DFT results

Calculations on tetragonal Sr2CoN (#123) with r2SCAN+rVV10 yield a d(log moment)/d(log volume) of 1.48 and a bulk modulus of 52.8 GPa.

With r2SCAN with spin–orbit coupling, we obtain for triclinic C12H16B2CaO6 (#2) a spin splitting ΔEVB of 0.00 meV, an α (VB spin splitting) of 0.00 eV Å, a magnitude of the conduction-band spin splitting of 0.00 meV and a conduction-band spin-splitting coefficient α of 0.00 eV Å.

With r2SCAN+rVV10, we obtain for the 189Os Mössbauer spectrum of C3H8Cl5N2NaO2Os (P-1) an Os Mössbauer isomer shift with respect to the ¹⁸⁹Ir source of 0.81 mm/s.

With r2SCAN, we obtain for tetragonal LaSc5Zn4 (#123) an ε′(633 nm) of -2.9 and an imaginary part of the dielectric constant at a wavelength of 633 nm of 19.